Computed values

r2SCAN meta-GGA gives TlPd5Sb (space group P4/mmm, No. 123) a permittivity at 633 nm (ε1) of -14 and a permittivity at 633 nm (ε2) of 23. r2SCAN meta-GGA gives Zn2K2Si8O19 (space group C2, No. 5) an electrons per atom (filled shells, O 2p) of 5.2 and a band centre from the valence band top (filled shells, O 2p) of -3.06 eV.